transition-state theory on HSE06-D3(BJ)//r²SCAN+rVV10 predicts that the etch step (*N)2SiF2 + HF(g) + MeOH(g) → (*N)SiF3 + *NH + CH3OH(g) (HF breaking the Si-N back bond, with MeOH as the proton's relay; once the site has reacted with 1 HF; the site also has a dative bond to *NH2) on β-Si₃N₄(0001) slab capped with 6.0 NH₂/nm² and 6.0 NH/nm² (in-plane cell area of 1.50 nm²) (remark: r2SCAN+rVV10 missed its lab check on barriers; a higher saddle may lie on the way; a lower path may exist) has a log10 of the rate constant in s⁻¹ for passage from the adsorbed state through the TS at 25 °C of -10.9, a log10 of the rate constant in s⁻¹ for passage from the adsorbed state through the TS at 250 °C of -0.5 and a log10 of the rate constant in s⁻¹ for passage from the adsorbed state through the TS at 600 °C of 5.0.
HSE predicts that palladium substituting for gallium in hexagonal GaN (charge +1, spin 1, about C3v symmetry, nucleus: Ga with 4 N at 1.93 to 1.98 Å, 3.18 Å from the atom with the most spin, mean of 3 alike) has a ⁶⁹Ga quadrupole coupling constant of 14.1 MHz, a η_EFG of 0.38, a Voronoi spin population of the atom of -0.001 electrons, a l = 0 projected spin population in the atom's PAW sphere of -0.002 electrons, a p-orbital spin population in the atom's PAW sphere of -0.004 electrons and a d-orbital spin population in the atom's PAW sphere of 0.003 electrons.